| compound | space group | functional | result |
|---|---|---|---|
| beta-cristobalite silica | I-42d | DFT-r2SCAN | self-trapped hole level depth 2.19 eV; self-trapping energy of the hole polaron 0.81 eV |
| GaAl2N3 | Cm | DFT-r2SCAN | self-trapped hole level depth 0.68 eV; self-trapping energy of the hole polaron 0.011 eV |
| andalusite (Al2SiO5) | - | DFT-r2SCAN | self-trapped hole level depth 2.72 eV; self-trapping energy of the hole polaron 1.17 eV |
| Ba2MgCl6 | P21/c | r2SCAN+rVV10 | self-trapped hole level depth 2.51 eV; self-trapping energy of the hole polaron 0.88 eV; activation energy for hole hopping 0.198 eV |